ScTc2 in Fd-3m by DFT (r2SCAN) -> volume 16.8 Å³/atom
CuIr<sub>2</sub>Ge in #225 by DFT-PBEsol -> net magnetic moment 0.00 μB/atom
In<sub>5</sub>Mg<sub>4</sub> in #65, (010) face by r²SCAN+rVV10 -> work function 4.39 eV
Mg5Zn2As2Te4 in P-3m1 by r²SCAN+rVV10 -> shear modulus 29 GPa, Young's modulus 75 GPa
Nb<sub>6</sub>O in #12, (100) face by DFT-PBEsol -> work function 4.47 eV
BeMn<sub>15</sub>Ca<sub>7</sub>BaP<sub>16</sub> in #156 by hybrid DFT (HSE06) -> calculated band gap 0.82 eV
V<sub>7</sub>Ta<sub>8</sub>PaO<sub>40</sub> in #8 by r²SCANh -> density 4.89 g/cm³, energy above competing phases 50 meV/atom
Ca2Sn2OsO4(SO4)5 in P1 by r²SCANh -> volume 15.1 Å³/atom
Au5Zn in Cmmm, (131) surface by DFT (r2SCAN) -> surface energy 0.88 J/m2
TmCu3I3Cl3 in P-31m by DFT (r2SCAN) (remark: 4f moments left out) -> net magnetic moment 0.00 μB/atom
HfB<sub>2</sub>O<sub>5</sub> in #60 by DFT (r2SCAN) -> net magnetic moment 0.00 μB/atom
Sn<sub>5</sub>In<sub>2</sub>Ru<sub>8</sub>Ta<sub>3</sub>Rb<sub>2</sub> in #123 by r²SCAN+rVV10 -> volume 18.8 Å³/atom